Simulation summary

[MACE-MPA-0+D3(BJ) (machine-learned potential)] BiLaO2Se (space group I4mm): lowest zone-centre optic mode frequency (negative when imaginary) = 55.88 cm-1
[r2SCAN] Rh3CoAs4 (space group Pm): average volume per atom = 15 Å3/atom
[HSE06] RuNbWV (space group F-43m), lattice parameters set to VWMoRu values: calculated band gap = 0.0 eV
[PET-OMAD-S (machine-learned potential)] MoTiTaP3 (space group R3) (remark: without LO-TO splitting): highest Γ-point phonon frequency = 399 cm-1
[HSE06] ordered YSn0.75Ge0.25 (space group Cm): average DOS within approximately ±0.4 eV of the Fermi level = 0.430 states/eV per atom, maximum zone-centre phonon frequency ω_max of the modelled cell = 192.4 cm-1, mixing enthalpy with respect to Cmcm YSn and Cmcm YGe = 24.89 meV per atom
[PET-OMat-S (machine-learned potential)] Cd4Hg2TeSSe4 (space group Cm): average volume per atom = 31 Å3/atom
[SOGGA11] Ni4HgSb (space group C2/m): enthalpy of formation = 0.0 eV/atom
[vdW-DF2] ZnPt2Rh (space group C2/m): average volume per atom = 16 Å3/atom